Computed values

When Al$_{7}$IrPt$_{4}$ in #10 (pressure: 4 GPa) is calculated with GGA-PBE, the a-axis lattice constant is 5.146 angstrom, the b-axis lattice constant is 4.277 angstrom, the c-axis lattice parameter is 9.479 angstrom, the mass density is 9.508 g/cm^3, the nearest-neighbor distance averaged over all atoms is 2.482 angstrom and the minimum first-shell coordination distance d$_{min}$ of Pt is 2.446 angstrom.

When Cu$_{2}$FP in #166 is calculated with PW91, the theoretical energy gap is 0.00 eV.

When C15 MgZn2 in Fd-3m (started as R32) is calculated with GGA-PBE, the density of electronic states g(E) within roughly 0.2 eV on either side of the Fermi level is 0.231 states/eV per atom.

We ran GGA-PBE on GaIn$_{5}$P$_{2}$Sb$_{4}$ in #8 (biaxial ε$_{∥}$ = -1%, (001) plane) and found that its a-axis lattice constant is 23.09 angstrom, its b-axis lattice constant is 4.439 angstrom, its c-axis lattice parameter is 7.803 angstrom, its mass density is 5.245 g/cm^3, its nearest-neighbor distance averaged over all atoms is 2.650 angstrom and its minimum first-shell coordination distance d$_{min}$ of In is 2.560 angstrom.

We ran DFT-LDA on AlGaN$_{5}$ScY$_{2}$ in #8 (uniaxial [100] strain of +1.5%) and found that its theoretical lowest direct bandgap is 1.289 eV.

We ran r2SCAN meta-GGA on Ti3C2Ge in P63/mmc and found that its volume per atom is 12.3 Å^3/atom.

We ran r2SCAN meta-GGA on ordered Ge$_{0.5}$Si$_{0.5}$O$_{2}$ in #65 and found that its theoretical energy gap is 3.88 eV.

When Mo3Ru3P2 in Pm is calculated with GGA-PBEsol, the density of electronic states g(E) within roughly 0.2 eV on either side of the Fermi level is 0.715 states/eV per atom.